{"compound": "gaseous Ru(CO)4(NCMe)", "system": "name: (acetonitrile)tetracarbonylruthenium", "method": "binary-encounter-Bethe (BEB) theory on G0W0 levels//ωB97X-D3(BJ)", "remark": "not checked against measurements", "total electron-impact ionization cross section at 50 eV [Å²]": 23.1, "total electron-impact ionization cross section at 70 eV [Å²]": 25.1, "total electron-impact ionization cross section at 100 eV [Å²]": 25.1, "total electron-impact ionization cross section at 200 eV [Å²]": 20.9, "total electron-impact ionization cross section at 500 eV [Å²]": 12.8, "total electron-impact ionization cross section at 1000 eV [Å²]": 7.87}
{"compound": "gaseous Ga(NMe2)2", "system": "name: bis(dimethylamido)gallium", "method": "binary-encounter-Bethe (BEB) theory on G0W0 levels//ωB97X-D3(BJ)", "remark": "not checked against measurements", "total electron-impact ionization cross section at 50 eV [Å²]": 19.9, "total electron-impact ionization cross section at 70 eV [Å²]": 21.0, "total electron-impact ionization cross section at 100 eV [Å²]": 20.4, "total electron-impact ionization cross section at 200 eV [Å²]": 16.3, "total electron-impact ionization cross section at 500 eV [Å²]": 9.79, "total electron-impact ionization cross section at 1000 eV [Å²]": 6.03}
{"compound": "gaseous Mo(NCMe)2", "system": "name: bis(acetonitrile)molybdenum", "method": "binary-encounter-Bethe (BEB) theory on G0W0 levels//ωB97X-D3(BJ)", "remark": "not checked against measurements", "total electron-impact ionization cross section at 50 eV [Å²]": 19.4, "total electron-impact ionization cross section at 70 eV [Å²]": 20.4, "total electron-impact ionization cross section at 100 eV [Å²]": 19.8, "total electron-impact ionization cross section at 200 eV [Å²]": 15.7, "total electron-impact ionization cross section at 500 eV [Å²]": 9.23, "total electron-impact ionization cross section at 1000 eV [Å²]": 5.60}
{"compound": "gaseous Y(NEtMe)2(OH)", "system": "name: bis(ethylmethylamido)(hydroxo)yttrium", "method": "binary-encounter-Bethe (BEB) theory on Hartree-Fock orbitals with an ωB97M-V threshold", "remark": "not checked against measurements", "total electron-impact ionization cross section at 50 eV [Å²]": 25.4, "total electron-impact ionization cross section at 70 eV [Å²]": 27.1, "total electron-impact ionization cross section at 100 eV [Å²]": 26.6, "total electron-impact ionization cross section at 200 eV [Å²]": 21.3, "total electron-impact ionization cross section at 500 eV [Å²]": 12.6, "total electron-impact ionization cross section at 1000 eV [Å²]": 7.64}
{"compound": "gaseous Bi(NH2)2", "system": "name: diamidobismuth", "method": "binary-encounter-Bethe (BEB) theory on G0W0 levels//ωB97X-D3(BJ)", "remark": "not checked against measurements", "total electron-impact ionization cross section at 50 eV [Å²]": 10.9, "total electron-impact ionization cross section at 70 eV [Å²]": 11.1, "total electron-impact ionization cross section at 100 eV [Å²]": 10.5, "total electron-impact ionization cross section at 200 eV [Å²]": 8.04, "total electron-impact ionization cross section at 500 eV [Å²]": 4.59, "total electron-impact ionization cross section at 1000 eV [Å²]": 2.75}
{"compound": "gaseous MoI", "system": "name: molybdenum monoiodide", "method": "binary-encounter-Bethe (BEB) theory on G0W0 levels//ωB97X-D3(BJ)", "remark": "not checked against measurements", "total electron-impact ionization cross section at 50 eV [Å²]": 13.1, "total electron-impact ionization cross section at 70 eV [Å²]": 12.9, "total electron-impact ionization cross section at 100 eV [Å²]": 11.9, "total electron-impact ionization cross section at 200 eV [Å²]": 8.78, "total electron-impact ionization cross section at 500 eV [Å²]": 4.92, "total electron-impact ionization cross section at 1000 eV [Å²]": 2.92}
{"compound": "gaseous Co(CO)(NO)(CNMe)", "system": "name: carbonyl(methyl isocyanide)(nitrosyl)cobalt", "method": "binary-encounter-Bethe (BEB) theory on G0W0 levels//ωB97X-D3(BJ)", "remark": "not checked against measurements; spin-contaminated", "total electron-impact ionization cross section at 50 eV [Å²]": 15.6, "total electron-impact ionization cross section at 70 eV [Å²]": 17.2, "total electron-impact ionization cross section at 100 eV [Å²]": 17.6, "total electron-impact ionization cross section at 200 eV [Å²]": 15.2, "total electron-impact ionization cross section at 500 eV [Å²]": 9.74, "total electron-impact ionization cross section at 1000 eV [Å²]": 6.14}
{"compound": "gaseous Mg(NMe2)(OH)", "system": "name: (dimethylamido)(hydroxo)magnesium", "method": "binary-encounter-Bethe (BEB) theory on G0W0 levels//ωB97X-D3(BJ)", "remark": "not checked against measurements", "total electron-impact ionization cross section at 50 eV [Å²]": 13.2, "total electron-impact ionization cross section at 70 eV [Å²]": 13.8, "total electron-impact ionization cross section at 100 eV [Å²]": 13.4, "total electron-impact ionization cross section at 200 eV [Å²]": 10.6, "total electron-impact ionization cross section at 500 eV [Å²]": 6.20, "total electron-impact ionization cross section at 1000 eV [Å²]": 3.75}
{"compound": "gaseous Mo(CO)2(CNMe)", "system": "name: dicarbonyl(methyl isocyanide)molybdenum", "method": "binary-encounter-Bethe (BEB) theory on G0W0 levels//ωB97X-D3(BJ)", "remark": "not checked against measurements", "total electron-impact ionization cross section at 50 eV [Å²]": 20.4, "total electron-impact ionization cross section at 70 eV [Å²]": 21.4, "total electron-impact ionization cross section at 100 eV [Å²]": 20.9, "total electron-impact ionization cross section at 200 eV [Å²]": 16.8, "total electron-impact ionization cross section at 500 eV [Å²]": 10.0, "total electron-impact ionization cross section at 1000 eV [Å²]": 6.11}
{"compound": "gaseous SnMe2(OH)", "system": "name: hydroxodimethyltin", "method": "binary-encounter-Bethe (BEB) theory on G0W0 levels//ωB97X-D3(BJ)", "remark": "not checked against measurements", "total electron-impact ionization cross section at 50 eV [Å²]": 12.4, "total electron-impact ionization cross section at 70 eV [Å²]": 12.9, "total electron-impact ionization cross section at 100 eV [Å²]": 12.3, "total electron-impact ionization cross section at 200 eV [Å²]": 9.61, "total electron-impact ionization cross section at 500 eV [Å²]": 5.56, "total electron-impact ionization cross section at 1000 eV [Å²]": 3.35}